{"compound": "zinc-blende boron nitride", "system": "vanadium-on-boron substitution, charge +1, spin 1/2, about D2d symmetry, nucleus: B with 4 N at 1.56 to 1.57 Å, 3.62 Å from the atom with the most spin, mean of 2 alike", "method": "PBEsol on HSE06 geometries", "remark": "not a gapped ground state in this method", "¹¹B Fermi contact term A_iso [MHz]": 0.08, "A_dip(¹¹B) (A∥ = A_iso + 2A_dip) [MHz]": 0.54, "nuclear quadrupole coupling constant of ¹¹B [MHz]": -0.12, "atomic spin population (Voronoi partitioning) [electrons]": 0.000}